Simulation summary

formula; symmetry; theory; volume [Å³/atom]
RbSr₂BiO₅; #71; LAK; 17.7